Simulation summary

Task: estimate the PBEsol ΔSCF on r2SCAN+rVV10 geometries result for a C atom (in CF2; bonded to 2 F, and to O and Si of the surface) of reacted CF2 (inserted into a surface Si-O bond) on OH-terminated amorphous SiO2 (4.1 OH nm⁻²) (0.69 nm⁻² coverage) (remark: its lab check passed, but had no case like this; one small patch, and a learned potential made the glass; the surface is metastable, as it has a lower form; other products may be lower).
Answer: C 1s binding energy (referenced to the vacuum level of the adsorbate-free surface, calibrated to one measured line) 296.00 eV